Computed values

crystal  space group  method  volume [Å^3/atom]
Hg<sub>3</sub>CdS<sub>2</sub>Te<sub>2</sub>  Amm2  DFT-HSE06  30